DFT (r2SCAN) run on MoIr₇ in Fm3̄m finished: shear modulus μ = 239 GPa, E = 590 GPa, lateral contraction ratio ν = 0.23, D_calc = 20.9 g/cm³, bulk modulus = 369 GPa, universal anisotropy = 0.20
DFT (r2SCAN) run on Zr₅Sn₃P in P6₃/mcm finished: shear modulus μ = 76.1 GPa, E = 188 GPa, lateral contraction ratio ν = 0.23, D_calc = 7.34 g/cm³, bulk modulus = 116 GPa, universal anisotropy = 0.07
r2SCAN+U run on Ti₇Cl₁₆ in P2₁/c finished: shear modulus μ = 10.5 GPa, E = 25.5 GPa, lateral contraction ratio ν = 0.21, D_calc = 2.68 g/cm³, bulk modulus = 14.5 GPa, universal anisotropy = 0.49 [measured: Ti7Cl16 (orthorhombic, Pnnm): density 2.96 g/cm³ (single crystal)]
DFT (r2SCAN) run on Sr₄Pd₅Zn₃ in P6̄m2 finished: shear modulus μ = 22.1 GPa, E = 58.7 GPa, lateral contraction ratio ν = 0.33, D_calc = 6.26 g/cm³, bulk modulus = 51.9 GPa, universal anisotropy = 0.38
r2SCAN+U run on Ca₂BiMnO₆ in P2₁/m finished: shear modulus μ = 64.5 GPa, E = 167 GPa, lateral contraction ratio ν = 0.29, D_calc = 5.85 g/cm³, bulk modulus = 130 GPa, universal anisotropy = 0.40
r2SCAN+U+rVV10 run on V6O5F19 in P1 finished: shear modulus μ = 25.6 GPa, E = 59.9 GPa, lateral contraction ratio ν = 0.17, D_calc = 3.48 g/cm³, bulk modulus = 25.4 GPa, universal anisotropy = 1.3
DFT (r2SCAN) run on Ta₄FeAl in P4/mcc finished: shear modulus μ = 106 GPa, E = 268 GPa, lateral contraction ratio ν = 0.27, D_calc = 13.5 g/cm³, bulk modulus = 193 GPa, universal anisotropy = 0.09
DFT (r2SCAN) run on RhTi₂S₄ in C2/m finished: shear modulus μ = 60.5 GPa, E = 153 GPa, lateral contraction ratio ν = 0.27, D_calc = 4.69 g/cm³, bulk modulus = 108 GPa, universal anisotropy = 0.20
DFT (r2SCAN) run on Sr2Pt6AlP in R-3m finished: shear modulus μ = 28.1 GPa, E = 78.3 GPa, lateral contraction ratio ν = 0.39, D_calc = 11.5 g/cm³, bulk modulus = 123 GPa, universal anisotropy = 1.1
DFT (r2SCAN) run on Mg₄As₂O in I4/mmm finished: shear modulus μ = 54.5 GPa, E = 134 GPa, lateral contraction ratio ν = 0.23, D_calc = 3.80 g/cm³, bulk modulus = 83.3 GPa, universal anisotropy = 0.09
DFT (r2SCAN) run on Ti₃Ir₂Pd in P4/mmm finished: shear modulus μ = 76.8 GPa, E = 205 GPa, lateral contraction ratio ν = 0.33, D_calc = 11.6 g/cm³, bulk modulus = 206 GPa, universal anisotropy = 0.43
DFT (r2SCAN) run on Zr₃NiPdAuAl₃ in P6̄ finished: shear modulus μ = 57.9 GPa, E = 153 GPa, lateral contraction ratio ν = 0.32, D_calc = 7.61 g/cm³, bulk modulus = 146 GPa, universal anisotropy = 1.5
r2SCAN+U run on ordered W₀.₅Mo₀.₅O₂ in Cmmm finished: shear modulus μ = 99.5 GPa, E = 261 GPa, lateral contraction ratio ν = 0.31, D_calc = 8.08 g/cm³, bulk modulus = 229 GPa, universal anisotropy = 2.9
DFT (r2SCAN) run on TiSbTe in Immm finished: shear modulus μ = 53.4 GPa, E = 130 GPa, lateral contraction ratio ν = 0.22, D_calc = 7.05 g/cm³, bulk modulus = 77.7 GPa, universal anisotropy = 0.76
DFT (r2SCAN) run on Mg₂AlO₂(BO₃) in Pbam finished: shear modulus μ = 102 GPa, E = 259 GPa, lateral contraction ratio ν = 0.26, D_calc = 3.44 g/cm³, bulk modulus = 181 GPa, universal anisotropy = 1.1
r2SCAN+rVV10 run on CaPtBi in F4̄3m finished: shear modulus μ = 29.4 GPa, E = 78.0 GPa, lateral contraction ratio ν = 0.33, D_calc = 9.73 g/cm³, bulk modulus = 75.6 GPa, universal anisotropy = 0.31